Simulation summary

We ran r²SCAN on CoGaGe [Pnma] and found that its average partial charge on cobalt by Bader partitioning is -0.32 e, its average partial charge on gallium by Bader partitioning is 0.41 e and its average partial charge on germanium by Bader partitioning is -0.08 e.
When NaReO2F2 [Cmcm] is calculated with r²SCAN, the plasma energy ħω_p is 3.48 eV, the Fermi-surface rms average of vF is 5.52 ×10⁵ m/s, the ρ0λ product is 24.7 ×10⁻¹⁶ Ω m², the smallest principal plasma frequency is 0.08 eV, the maximum Drude plasma frequency is 5.26 eV and the ρλ along the most favorable axis is 13.9 ×10⁻¹⁶ Ω m².
We ran r²SCAN on VRh3Zn2 [P4/mmm] and found that its max. atomic-sphere spin moment ms is 0.65 μB.
When La2RuPdN [P4/mmm] is calculated with r²SCAN, the volume-normalized absorption cross section of a small nanosphere in water (400–700 nm) is 22 μm²/μm³ and the volume-normalized absorption cross section of a small nanosphere in water (700–1350 nm) is 5.5 μm²/μm³.
We ran r²SCAN+rVV10 on AsTe2 [P21] and found that its effective mass of holes at an angle of 19° to [10−1] is 0.52 m_0, its effective mass of holes at an angle of 14° to [101] is 1.1 m_0 and its m*h,b is 1.3 m_0.
We ran r²SCAN on Ba2Pd4CuGa3 [P-4m2] and found that its lightness in the CIE L*a*b* color space is 80, its CIELAB red-green coordinate a* is 1, its colour coordinate b* is 12 and its metric chroma C*ab is 12.
We ran r²SCAN on MgBe2S3 [Cc] and found that its [101]-direction electron mass is 0.35 m_0, its me*[010] is 0.37 m_0 and its electron mass 2° off the [10−1] direction is 0.57 m_0.
When Na3HPo [Pm-3m] is calculated with r²SCAN, the average volume per atom is 22.3 Å^3/atom.
We ran r²SCAN+rVV10 on orthorhombic CaCl2 [Pnnm] and found that its electron DOS effective mass is 0.96 m_0, its NC (300 K) is 2.4e+19 cm^-3, its splitting between the lowest and second-lowest conduction bands is 0.28 eV, its hole eff. mass is 3.8 m_0, its hole density-of-states effective mass is 7.4 m_0 and its valence-band effective DOS at 300 K is 5e+20 cm^-3.
When Sr2NiPd3Ga4 [P-4m2] is calculated with r²SCAN, the ⟨V_Bader⟩(Sr) is 18.3 Å3, the ⟨V_Bader⟩(Ni) is 17.4 Å3, the ⟨V_Bader⟩(Pd) is 23.6 Å3 and the ⟨V_Bader⟩(Ga) is 17.4 Å3.
When Y2ZnO4 [C2/m] is calculated with r²SCAN, the C46 is -13.0 GPa.
When Mg3SnCl8 [R-3m] is calculated with r²SCAN+rVV10, the dNN(Mg–Cl) is 2.51 angstrom and the dNN(Sn–Cl) is 2.78 angstrom.
When BaAl2Te4 [P4/nbm] is calculated with HSE, the calculated E_gap is 2.26 eV.
When RbVF3 [Pm-3m] is calculated with HSE, the calculated E_gap is 4.15 eV.
We ran r²SCAN on Ti2MoAl3 [Cmmm] and found that its volume-normalized absorption cross section of a small nanosphere in water (400–700 nm) is 14 μm²/μm³ and its volume-normalized absorption cross section of a small nanosphere in water (700–1350 nm) is 5.2 μm²/μm³.
We ran HSE on Na8Sb2Po [Immm] and found that its calculated minimum direct energy gap is 0.83 eV, its calculated SOC-corrected band gap is 0.66 eV and its calculated minimum direct band gap with spin-orbit coupling is 0.66 eV.
When Li12Mg3Si4 [I-43d] is calculated with r²SCAN (remark: metallic, and in good metals electrons carry most of the heat), the Pugh's ratio B/G is 1.03, the longitudinal speed of sound is 7.77 km s⁻¹, the transverse speed of sound is 5.05 km s⁻¹, the average elastic wave velocity vm is 5.54 km s⁻¹, the TD is 654 K and the κL,min is 1.6 W/(m·K).
We ran r²SCAN+rVV10 on C6H10Br2Cl2CuN8 [P21/c] and found that its in-plane hole effective mass is 1.0 m_0, its hole density-of-states effective mass is 1.5 m_0, its valence-band effective DOS at 300 K is 4.5e+19 cm^-3, its separation of the two highest valence bands in the VBM spin channel is 0.32 eV and its ΔE to VB top of opposite spin is 0.44 eV.
Measurements on ZnO (P63mc) find a refractive index of 1.94 (single crystal, in the basal plane, typical value). Measurements on ZnO (wurtzite, P63mc) find a refractive index of 2.01 (single crystal, at 600 nm, along c). We ran r²SCAN shifted to the HSE06 gap on graphitic ZnO and found that its RI at 589 nm (polarization ⊥ c) is 2.03 and its refractive index nc at 589 nm is 2.02.
When CaFe4Al8 [I4/mmm] is calculated with r²SCAN, the net magnetic moment μ is 0.61 Bohr magnetons per atom.
When Nd4Si2O7Se3 [I41/amd] is calculated with r²SCAN, the ΔEf is -3.09 eV/atom.
When AuIn6Bi2 [P2/m] is calculated with r²SCAN+rVV10, the lightness in the CIE L*a*b* color space is 86, the CIELAB red-green coordinate a* is 1, the colour coordinate b* is 0.00 and the metric chroma C*ab is 1.
We ran r²SCAN+rVV10 on Ba6AuAs2 [C2/m] and found that its volume dependence of the magnetic moment, ∂ln m/∂ln V is -0.85 and its incompressibility K is 12.6 GPa.
We ran r²SCAN on LuNiGa [Pnma] and found that its C44 is 53.6 GPa, its C55 is 20.3 GPa and its C66 is 36.2 GPa.
When La2Cu4AuGa3 [P-4m2] is calculated with r²SCAN, the plasma energy ħω_p is 4.26 eV, the Fermi-surface rms average of vF is 4.73 ×10⁵ m/s, the ρ0λ product is 14.0 ×10⁻¹⁶ Ω m², the smallest principal plasma frequency is 3.43 eV, the maximum Drude plasma frequency is 4.63 eV and the ρλ along the most favorable axis is 11.7 ×10⁻¹⁶ Ω m².
When BaSrF2 [R-3m] is calculated with r²SCAN, the average partial charge on barium by Bader partitioning is 1.45 e and the average partial charge on fluorine by Bader partitioning is -0.90 e.
When HgIn4Te3 [P2/c] is calculated with r²SCAN+rVV10, the per-atom electron population of the occupied Hg(5d) states is 9.9, the mercury 5d band centre (filled states only, Fermi level at zero) is -7.62 eV, the per-atom electron population of the occupied In(5s) states is 1.6, the indium 5s band centre (filled states only, Fermi level at zero) is -4.63 eV, the per-atom electron population of the occupied In(5p) states is 1.6 and the per-atom electron population of the occupied Te(5s) states is 1.7.
When Zr2Te3 [C2/c] is calculated with r²SCAN+rVV10, the ⟨V_Bader⟩(Zr) is 15.7 Å3 and the ⟨V_Bader⟩(Te) is 36.3 Å3.
We ran r²SCAN+rVV10 on FrMgI3 [P63/mmc] and found that its me* in the ab plane is 0.51 m_0 and its electron effective mass along c is 0.39 m_0.
When ScSbO4 [Cmmm] is calculated with r²SCAN, the per-atom electron population of the occupied Sc(3d) states is 1.1, the occupied Sc 3d band center relative to the valence band maximum is -2.84 eV, the per-atom electron population of the occupied Sb(5s) states is 0.7, the occupied Sb 5s band center relative to the valence band maximum is -8.13 eV, the per-atom electron population of the occupied Sb(5p) states is 1.1 and the occupied Sb 5p band center relative to the valence band maximum is -4.80 eV.
We ran r²SCAN on Mg2Pt2Zn3 [C2/m] and found that its modulus of elasticity in shear is 30.1 GPa, its elastic modulus is 81.5 GPa, its transverse contraction ratio is 0.36, its density is 9.14 g cm⁻³, its incompressibility K is 88.8 GPa and its AU is 1.2.
We ran r²SCAN+rVV10 shifted to the HSE06 gap on C17H15IO2S [P-1] and found that its E_onset (direct absorption, α = 1/μm) is 3.60 eV, its calculated absorption onset relative to the band gap is 0.10 eV, its E_onset (direct absorption, α = 10/μm) is 3.60 eV, its α_dir(589 nm) is 0.00 per μm and its ideal solar cell efficiency for a 0.5 μm thick absorber with direct absorption only is 0.9 %.